At the Stillinger-Weber (force field) level, Cd4Se2STe [Cm] shows a B0 of 52 GPa. According to DFT (PBEsol), a neutral In monovacancy (VIn) in U2Rh2In [P4/mbm] (30-atom supercell, elemental reference states) has an E_form of 2.6 eV. At the r2SCAN meta-GGA level, SrCuGe (100) [I4_1md] (8.6 Å thick film) shows a WF of 3.1 eV. At the BLYP level, HfCoNiSi3 [R3m] shows a density of electronic states g(E) within roughly 0.4 eV on either side of the Fermi level of 0.394 states/eV per atom. At the DFT-LDA level, the (10-10) surface of Y2ZrZn3 [P-3m1] (16.8 Å film) shows a WF of 3.3 eV. At the PET-OMat-S (machine-learned potential) level, W replacing Mo (WMo) (site 3 of 3) in Mo3Rh5 [Amm2] (sublattice concentration 1/12) shows a substitution energy E_sub of 0.0 eV. At the DFT (PBEsol) level, the (001) surface of CoNi2 [C2/c] (12.0 Å film) shows a density of electronic states g(E) within roughly 0.2 eV on either side of the Fermi level of 1.197 states/eV per atom, a spin polarisation near the Fermi level of -72.00 % and a highest spin magnetic moment among all atomic sites of 1.831 μ_B. At the MACE-MPA-0 (machine-learned potential) level, Br replacing S (BrS) in Cd3SSeTe [P6_3mc] (sublattice concentration 1/6) shows a substitution energy E_sub of -0.2 eV.